According to DFT-HSE06, Sr2AlNbO6 (P4/mmm) (-1% uniaxial strain along [001]) has a theoretical minimum vertical band gap of 2.469 eV, an energy relative to the unstrained structure of 0.992 meV atom⁻¹ and a uniaxial stress (tension positive) of -2.484 GPa.
At the DFT-HSE06 level, F3Li3MoO3 (R3) shows a theoretical Eg of 5.74 eV.
According to PET-MAD-S 1.6 (machine-learned potential), Cl4Cs2I2W (I4/mmm) has a minimum optical phonon frequency ω_min at the Γ point (imaginary modes negative) of 27.09 1/cm.
According to DFT-r2SCAN, O2S2Sr2Zr (I4/mmm) has a volume per atom of 19.4 A^3/atom.
According to SevenNet-0 (machine-learned potential), GaRhTe8V3 (R3m) has a B0 of 24 GPa.
According to TASK, CHI3 (P63) (at 8 GPa) has a CBM effective mass of 0.44 m_0.
At the DFT-r2SCAN level, SrAlGeH (P3m1) (+2% biaxial strain in the (10-10) plane) shows a CBM effective mass of 0.25 m_0.
According to DFT-r2SCAN, Cd3Ga3O14SbSi2 (P321) has a CBM effective mass of 0.30 m_0.
At the PET-MAD-S 1.6+D3(BJ) (machine-learned potential) level, germanium carbide (GeC) (P3m1) (at 4 GPa) shows a volume per atom of 11.6 A^3/atom.
According to CAM-B3LYP, AsBaK (F-43m) (constrained to the KBaSb lattice) has a Poisson's ratio (Voigt–Reuss–Hill average) of 0.203, a longitudinal wave velocity of the polycrystalline aggregate of 2.821 km/s, a polycrystalline transverse sound velocity of 1.723 km/s and a Debye temperature (elastic) of 156.9 K.
According to r2SCAN+rVV10, CoPd2Si4Ti2 (P-3m1) (ε_[11-20] = +0.8%, uniaxial) has a volume per atom of 15.3 A^3/atom.
At the mBEEF level, C3V2W2 (C2/m) (constrained to the V2Cr2C3 lattice) shows a DOS within ~0.2 eV of EF of 0.499 states/eV per atom.
According to vdW-DF-cx, GeMoSiTaTi2 (Pm) has a DOS within ~0.4 eV of EF of 0.703 states/eV per atom.
According to WC, Ta5NbSi4 (P4/m) (remark: doubtful: it includes the strain energy of another functional's geometry) has a ΔEf of -0.60 eV/atom.
At the DFT-PBEsol level, CoFeSiV (P4222) shows a ρ_calc of 7.369 g/cm3, a ⟨dNN⟩ of 2.385 Å, a lattice parameter along the a axis of 5.616 Å, a c-axis lattice parameter of 5.540 Å and an average V-site bond length (first coordination sphere) of 2.537 Å.
At the DFT-PBEsol level, GaRu2V (Pm-3m) shows a total energy with respect to the Fm-3m-ordered phase of 34.00 meV atom⁻¹.
According to DFT-PBEsol, Hg3PbSTe3 (Pmm2) has a hole effective mass mh* harmonically averaged over directions of 1.407 m_0.
According to DFT-PBEsol, Co2Ir (P-3m1) ((0001) biaxial strain, ε = +1.6%) has a lattice parameter along the a axis of 2.639 Å, a c-axis lattice parameter of 6.081 Å, a ρ_calc of 14.04 g/cm3, a ⟨dNN⟩ of 2.485 Å, a shortest center-to-vertex distance in the Ir coordination polyhedron of 2.588 Å and a maximum first-shell bond length around iridium of 2.639 Å.
According to HSE12+SOC, C2N2Nb3Ta (P3m1) has a theoretical Eg of 0.00 eV.
According to PBE+U, F6NiSn2 (Cmce) has a lattice parameter along the a axis of 16.93 Å, a cell length b of 5.750 Å and a c-axis lattice parameter of 5.741 Å.
At the DFT-PBEsol level, NbTa5 (P-3m1) (ε_[0001] = +0.75%, uniaxial) shows a volume per atom of 17.7 A^3/atom.
According to DFT-r2SCAN, AsCdSbSi (I212121) has a theoretical minimum vertical band gap of 0.484 eV.
According to MACE-MPA-0 (machine-learned potential), MgPd5 (P-62m) has a Voigt–Reuss–Hill shear modulus of 40.67 GPa, a polycrystalline Young's modulus (Hill) of 110.0 GPa, a C11 of 182.9 GPa, a C12 of 109.5 GPa, a C13 of 78.04 GPa and a C33 of 217.2 GPa.
At the r2SCAN+rVV10 level, Se6TaTiZr (P3m1) ((0001) biaxial strain, ε = -3%) shows a strain component in the direction normal to (0001) of 1.570 %.
According to DFT (LDA), Ba3MnSb2O6 (P-3m1) (at 6 GPa) has a DOS within ~0.4 eV of EF of 0.192 states/eV per atom, a spin polarisation of the electronic states near the Fermi level of 17.83 % and a largest single-site spin moment (m_max) of 4.074 μ_B.
At the DFT-r2SCAN level, CaPb2Te3 (Immm) (ε_[010] = +0.5%, uniaxial) shows a hole effective mass mh* harmonically averaged over directions of 0.183 m_0, an energy relative to the unstrained structure of 0.256 meV atom⁻¹ and a uniaxial stress (tension positive) of 0.508 GPa.
According to DFT-HSE06, S4SbSr (P-1) ((001) biaxial strain, ε = +3%) has a theoretical Eg of 1.88 eV.
According to DFT-PBEsol, O6TeW (Cmmm) ((100) biaxial strain, ε = -1.6%) (remark: doubtful) has a hole effective mass mh* harmonically averaged over directions of 1.676 m_0.
According to DFT-r2SCAN, Ca2CdMgP4Sr2 (Cm) has a volume per atom of 25.0 A^3/atom.
According to r2SCAN-L, MnS2 (P-3m1) has a total magnetic moment per atom of 0.99 μ_B/atom.
At the DFT-HSE06 level, GaSb2Se (R3m) (remark: doubtful: it includes the strain energy of another functional's geometry) shows a ΔEf of -0.15 eV/atom.
At the GAM level, Hf2TiPd4P4 (Pm) (-0.75% uniaxial strain along [001]) shows a theoretical Eg of 0.00 eV.